Simulation summary

Q: What does scalar-relativistic r²SCAN give for an isolated Br⁰–In⁰ atom pair (lowest electronic state found, relative to the separate atoms) (remark: not checked against measurements)?
A: The interaction energy (2.2 Å apart) is -3.383 eV.

Q: What does DFT-r2SCAN give for Fe on Al's site at the antiphase boundary on (110) in RuAl in Pm-3m (with a shift of 1/2[1-11], after sliding sideways from the ideal structure)?
A: The distance from Fe to its nearest atom (on the site nearest the fault plane) is 2.54 Å, the distance from Fe to its nearest atom (far from the fault) is 2.557 Å and the relaxation volume (far from the fault) is -1.0 Å³.

Q: What does HSE06 on r²SCAN+rVV10 geometries give for an anatase TiO2 supercell of 8 formula units with 1 In and 1 V substituting for Ti (lowest arrangement found, stress-free, space group Cmm2) (remark: not checked against measurements)?
A: The computed band gap is 3.37 eV.

Task: estimate the harmonic transition-state theory on RPBE//rev-vdW-DF2 result for CH2CHCHC* → CHCHCHC* + H* on Al/Rh-terminated RhAl(110).
Answer: log10 of the forward rate constant in s⁻¹ (200 °C) 7.5, log10 of the forward rate constant in s⁻¹ (300 °C) 8.5, log10 of the forward rate constant in s⁻¹ (400 °C) 9.3 and log10 of the backward rate constant in s⁻¹ (300 °C, per site at unit coverages) 7.4

Task: estimate the transition-state theory on r²SCAN+rVV10 (no better than guessing on published processes) result for the initial uptake of tricarbonyl(trimethylenemethane)ruthenium after the inhibitor bis(dimethylamino)dimethylsilane (100 Pa; a layer with a one-molecule gap in each cell wherever it stays) on clean Ru(0001) vs. a-Si3N4 bearing 4.3 NH2/nm² and 4.3 NH/nm² (precursor at 10 Pa) (remark: this method missed its lab check on sticking probabilities; first steps on ideal surfaces, not a film's selectivity; one patch of a glass that a learned potential made; the limits are for a further step that takes 1 s or no time; the slab has a lower form; this approach missed its lab check on selectivity; uptake on Ru(0001) may be too high).
Answer: lower limit of log10 of the uptake rate on Ru(0001) over that on Si3N4 (150 °C) 9.8, lower limit of log10 of the uptake rate on Ru(0001) over that on Si3N4 (250 °C) 8.8, lower limit of log10 of the uptake rate on Ru(0001) over that on Si3N4 (350 °C) 8.1, upper limit of log10 of the uptake rate on Ru(0001) over that on Si3N4 (150 °C) 13.8, upper limit of log10 of the uptake rate on Ru(0001) over that on Si3N4 (250 °C) 13.8 and upper limit of log10 of the uptake rate on Ru(0001) over that on Si3N4 (350 °C) 12.2

Q: What does optB88-vdW//rev-vdW-DF2 give for dissociation of adsorbed OH into H* and O* on Rh(111) at an O precoverage of 7.9 nm⁻² (1.01 nm² cell) (remark: not checked against measurements; the layer rearranges into a higher form than its reference, and a lower one may exist; the search may have missed a lower arrangement of the layer)?
A: The reaction energy (each species adsorbed separately) is 0.43 eV.

Q: What does detailed balance with unit sticking on optB88-vdW//rev-vdW-DF2 give for CH3Cl adsorbed on Mo(321) (remark: the same calculation in rev-vdW-DF2 missed its lab check on binding energies)?
A: The log10 of the desorption rate constant in s⁻¹ (200 °C) is 6.3, the log10 of the desorption rate constant in s⁻¹ (300 °C) is 7.8 and the log10 of the desorption rate constant in s⁻¹ (400 °C) is 8.8.

Q: What does r²SCAN-D4//PBE0-D3(BJ) give for the gas-phase reaction GeCl3(OEt) → GeCl3(OH) + C2H4 (remark: not checked against measurements)?
A: The activation enthalpy at 298 K (one step) is 225.2 kJ/mol.